Calculated properties

LiV2(PO4)3 (P21/c); r²SCAN+U; field gradient Vzz (Li) -0.142 ×10²¹ V/m²; field gradient's asymmetry (Li) 0.54; quadrupole coupling size (Li) 0.138 MHz; highest NQR line (Li) 0.072 MHz
Sc2Pt2Au (P4/mbm); r²SCAN; field gradient Vzz (Sc) 3.37 ×10²¹ V/m²; field gradient's asymmetry (Sc) 0.08; quadrupole coupling size (Sc) 17.9 MHz; highest NQR line (Sc) 3.84 MHz
BaPtZnIn₂ (P4/nmm, No. 129); r²SCAN; field gradient Vzz (Ba) 6.13 ×10²¹ V/m²; field gradient's asymmetry (Ba) 0.00; quadrupole coupling size (Ba) 35.0 MHz; highest NQR line (Ba) 17.5 MHz; field gradient Vzz (Zn) -1.78 ×10²¹ V/m²; field gradient's asymmetry (Zn) 0.00
Ti3NiSi3 (C2/m); r²SCAN; field gradient Vzz (Ni) 2.50 ×10²¹ V/m²; field gradient's asymmetry (Ni) 0.09; quadrupole coupling size (Ni) 9.79 MHz; highest NQR line (Ni) 4.90 MHz
Rb₃Li₂PuF₉ (P3̄m1, No. 164); r²SCAN+U; field gradient Vzz (Li) 0.143 ×10²¹ V/m²; field gradient's asymmetry (Li) 0.00; quadrupole coupling size (Li) 0.138 MHz; highest NQR line (Li) 0.069 MHz
Sr2MgZn3Ga4 (P-4m2); r²SCAN; field gradient Vzz (Sr) 2.85 ×10²¹ V/m²; field gradient's asymmetry (Sr) 0.36; quadrupole coupling size (Sr) 21.0 MHz; highest NQR line (Sr) 3.46 MHz; field gradient Vzz (Mg) -0.61 ×10²¹ V/m²; field gradient's asymmetry (Mg) 0.00
Ag₂PdCr₂S₆ (C2/m, No. 12); r²SCAN; field gradient Vzz (Ag) -20.2 ×10²¹ V/m²; field gradient's asymmetry (Ag) 0.07; field gradient Vzz (Cr) 1.98 ×10²¹ V/m²; field gradient's asymmetry (Cr) 0.02; quadrupole coupling size (Cr) 7.19 MHz; highest NQR line (Cr) 3.60 MHz
La₂Pd₄Ge₃P (P4̄m2, No. 115); r²SCAN; field gradient Vzz (La) -1.97 ×10²¹ V/m²; field gradient's asymmetry (La) 0.39; quadrupole coupling size (La) 9.80 MHz; highest NQR line (La) 2.07 MHz; field gradient Vzz (P) -3.95 ×10²¹ V/m²; field gradient's asymmetry (P) 0.00